Calculated properties

[DFT-PBEsol] Ge₄SeSTe₂, two-dimensional (2D) nanosheet: formation energy per atom = -0.07 eV atom⁻¹
[DFT-r2SCAN] WTaSe₄ in Pmma, orthorhombic (remark: doubtful: it includes the strain energy of another functional's geometry): formation energy per atom = -0.75 eV atom⁻¹
[DFT-r2SCAN] Sn₂Ca₁₂SiGeO₄ in Pmm2, orthorhombic: formation energy per atom = -1.75 eV atom⁻¹
[OFR2] aluminum telluride in I4₁md, tetragonal (remark: doubtful: it includes the strain energy of another functional's geometry): formation energy per atom = -0.46 eV atom⁻¹ [observed: Al2Te3 (phase not stated): formation enthalpy = -319 kJ/mol]